GGA-PBEsol run on rhombohedral InV2N (R-3m) finished: elastic modulus C13 = 111.1 GPa, elastic modulus C33 = 279.7 GPa, elastic modulus C44 = 51.93 GPa, ħω_p (directional average) = 4.834 eV, basal-plane Drude plasma energy ħω_p = 4.812 eV, ħω_p,c = 4.877 eV
HISS run on rhombohedral GaHf2C (R-3m) finished: elastic modulus C13 = 72.64 GPa, elastic modulus C33 = 273.1 GPa, elastic modulus C44 = 96.86 GPa, νH = 0.215, polycrystalline P-wave velocity = 5.115 km/s, polycrystalline shear wave velocity = 3.081 km/s